First-principles data

Task: estimate the MS-PBEl result for CrFePt6 in P4/mmm (remark: doubtful: it includes the strain energy of another functional's geometry).
Answer: formation energy per atom -0.3 eV/atom

Task: estimate the HSE result for Nb6CoRh in Pm-3.
Answer: formation energy per atom -0.2 eV/atom

Q: What does LDA give for HfPtPdCu in I-4m2 (remark: doubtful: it includes the strain energy of another functional's geometry)?
A: The formation energy per atom is -0.8 eV/atom.

Task: estimate the SevenNet-0 (machine-learned potential) result for ordered OsSi0.5Ge0.5 in P2_1.
Answer: formation energy per atom -0.2 eV/atom

Q: What does r²SCAN give for Mg2ZrTiO6 in R3?
A: The formation energy per atom is -3.3 eV/atom.

Task: estimate the SevenNet-0 (machine-learned potential) result for LaYSiO5 in Pc.
Answer: formation energy per atom -3.4 eV/atom

Task: estimate the r2SCAN-L result for AsSb2P3 in Cm (remark: doubtful: it includes the strain energy of another functional's geometry).
Answer: formation energy per atom 0.1 eV/atom

Q: What does r²SCAN give for Y3Ag2PdSi2Ge in Amm2?
A: The formation energy per atom is -0.8 eV/atom.